DFT results

We ran r2SCAN+rVV10 on a surface O atom (bonded to Zn and Ga, and to Al of the adsorbate; 0.5 Å below the adsorbate-free surface's top heavy atom) beside intact adsorbed AlCl3 on InGaZnO4 (amorphous, 6.9 surface OH per nm²) (adsorbate coverage of 0.86 per nm²) (remark: one small patch, and a learned potential made the glass; the surface is metastable, as it has a lower form; a bond of the surface opens) and found that its d_O-Zn is 1.90 Å, its d_O-Ga is 1.92 Å and its d(O–Al_ads) is 1.74 Å.